1. orthorhombic AuScO₃ (Cmmm, no. 65), neutral V_Sc, 30-atom supercell: hybrid DFT (HSE06) (remark: doubtful) calculated widest gap near the Fermi level 0.673 eV
2. orthorhombic Mo₂WGe₄Si₂ (Fmm2, no. 42): N12 density of states within about 0.2 eV of the Fermi level 0.157 states/eV per atom
3. trigonal Mo₂W₃Nb₄ (P3̄m1, no. 164): r2SCAN+SOC (remark: doubtful: it includes the strain energy of another functional's geometry) energy of formation -0.09 eV/atom
4. Y4ScAg5 (P4/mmm), (110) surface, 9.9 Å film: DFT (r2SCAN) mean distance to the nearest neighbour 2.957 Å, distance between the film's outermost nuclei 7.749 Å, shortest distance between two atoms 2.817 Å
5. (110) tetragonal Mo₃W₅ surface (P4/mmm, no. 123), film thickness 8.9 Å: DFT-PBEsol work function 4.85 eV
6. Zn₂Pd₆B, thin film exposing the (111) face, roughly 9 angstroms thick, using the ordered phase's crystallographic axes, outermost palladium atoms replaced by platinum: vdW-DF-cx (remark: doubtful) density of states within about 0.2 eV of the Fermi level 0.465 states/eV per atom
7. lutetium orthovanadate (LuVO₄), thin film exposing the (001) face, slab thickness of about 8 Å, surface indexed in the ordered cell: hybrid DFT (HSE06) electron affinity 4.46 eV
8. AlTi₂N MAX phase, Co_Ti, 1/16 substitution: DFT (r2SCAN) lattice constant a 2.969 Å, lattice constant c 13.58 Å, mean distance from the doped site to its 3 nearest neighbours 2.193 Å, change in volume per atom -0.843 %
9. monoclinic NbTi₄HfN₆ (Pm, no. 6), Pb_Ti (site 4 of 4), 1/8 substitution: hybrid DFT (HSE06) density of states within about 0.4 eV of the Fermi level 0.249 states/eV per atom
10. orthorhombic SnGa₂ZnSr (Imm2, no. 44): PET-OMat-S (machine-learned potential) bulk modulus 43 GPa
11. monoclinic NbTiLaO₆ (C2, no. 5), N_O (site 2 of 6), 1/24 substitution: hybrid DFT (HSE06) lattice constant a 11.22 Å, lattice constant b 8.817 Å, lattice constant c 5.261 Å, mean distance from the doped site to its 2 nearest neighbours 2.030 Å, change in volume per atom 0.341 %
12. MoIr4Cu3Al4 (C2), (100) surface, 8.1 Å film: hybrid DFT (HSE06) calculated band gap 0.00 eV